- clean (10$\bar{1}$0)-oriented AlN surface, C atom (in C6H14N; bonded to H, N and 2 C; one of 2 alike) of the adsorbed product of the step SiH3(NiPr2) → SiH3* + NiPr2*, 1.08 nm⁻² coverage: r2SCAN on r2SCAN+rVV10 geometries (remark: the product may have lower forms) Bader charge on C in the ground state 0.34 e, Bader charge of C with the core hole (hole charge included) -0.70 e, Bader electron gain ΔN of the adsorbate in response to core ionization (overestimates the transferred charge) 0.17, CLS_max − CLS_min for C 1s over like atoms (initial state) 0.12 eV
- non-crystalline SiO$_{2}$ carrying 4.1 fluorine atoms per nm² of surface, C atom (bonded to 3 H and N; C-N 1.49 Å) of intact adsorbed Hf(NEtMe)4, 0.69 nm⁻² coverage: r2SCAN on r2SCAN+rVV10 geometries (remark: one small patch, and a learned potential made the glass; the surface is metastable, as it has a lower form) Bader charge on C in the ground state 0.24 e, Bader charge of C with the core hole (hole charge included) -0.82 e, Bader electron gain ΔN of the adsorbate in response to core ionization (overestimates the transferred charge) 0.09
- hydroxylated monoclinic HfO$_{2}$($\bar{1}$11) slab carrying 2.3 terminal OH groups, 2.3 bridging OH groups and 2.3 H$_{2}$O molecules per square nanometer of surface, C atom (in C6H19HfN3; bonded to 3 H and N; C-N 1.47 Å; one of 2 alike) of reacted Hf(NMe2)4 (split into C6H19HfN3 (with H from the slab, on Hf and O) and C2H7N (with H from the slab, with no bond to the surface)), 0.76 nm⁻² coverage: r2SCAN on r2SCAN+rVV10 geometries (remark: other products may be lower) Bader charge on C in the ground state 0.35 e, Bader charge of C with the core hole (hole charge included) -0.79 e, Bader electron gain ΔN of the adsorbate in response to core ionization (overestimates the transferred charge) 0.16, CLS_max − CLS_min for C 1s over like atoms (initial state) 0.10 eV
- bare amorphous Al2O3, C atom (in C2H5S; bonded to 3 H and C) of reacted EtSH (split into C2H5S (on Al) and H (on O)), coverage 0.90 per nm²: r2SCAN on r2SCAN+rVV10 geometries (remark: one small patch, and a learned potential made the glass; other products may be lower) Bader charge on C in the ground state 0.03 e, Bader charge of C with the core hole (hole charge included) -1.11 e, Bader electron gain ΔN of the adsorbate in response to core ionization (overestimates the transferred charge) 0.07
- Si(100)-(2×1), with one OH and one H on each dimer, and every OH on the same side of the row, C atom (in a molecule with no bond to the surface; bonded to 3 C) of intact adsorbed benzaldehyde, coverage 0.85 per nm²: r2SCAN on r2SCAN+rVV10 geometries (remark: the surface is metastable, as it has a lower form; at best metastable, as a reacted form is lower; less sure, as electrons probably drifted into a level that the hole pulls down) Bader charge of C with the core hole (hole charge included) -1.25 e, Bader electron gain ΔN of the adsorbate in response to core ionization (overestimates the transferred charge) 0.08
- (0001) face of hexagonal-phase La$_{2}$O$_{3}$ after hydroxylation, with OH at an areal density of 10.0 nm⁻², C atom (in C6H18N3Ta; bonded to 3 H and N; one of 6 alike) of the adsorbed product of the step O-H* + O-Ta(NMe2)4* → (O)2Ta(NMe2)3* + HNMe2 (earlier: Ta(NMe2)5 binds at O-H and loses NMe2 as HNMe2), 0.83 nm⁻² coverage: r2SCAN on r2SCAN+rVV10 geometries (remark: one of several forms of this termination; the surface is metastable, as it has a lower form; the product may have lower forms; a little less sure, as it converged slowly) Bader charge of C with the core hole (hole charge included) -0.75 e, Bader electron gain ΔN of the adsorbate in response to core ionization (overestimates the transferred charge) 0.17
- GaN(10$\bar{1}$0) with one NH$_{2}$ on each surface Ga atom and one H on each surface N atom, C atom (in C2H6Ga; bonded to 3 H and Ga; one of 2 alike) of the adsorbed product of the step N-H* + GaMe3 → N-GaMe2* + CH4, 1.01 nm⁻² coverage: r2SCAN on r2SCAN+rVV10 geometries (remark: the product may have lower forms) Bader charge on C in the ground state -0.37 e, Bader charge of C with the core hole (hole charge included) -1.18 e, Bader electron gain ΔN of the adsorbate in response to core ionization (overestimates the transferred charge) 0.20, CLS_max − CLS_min for C 1s over like atoms (initial state) 0.06 eV
- Ru(0001) with 1 ML of H in fcc sites, C atom (bonded to 2 H, C and Si) of intact adsorbed (3-aminopropyl)triethoxysilane, 0.63 nm⁻² coverage: r2SCAN on r2SCAN+rVV10 geometries (remark: at best metastable, as a reacted form is lower) Bader charge on C in the ground state -0.66 e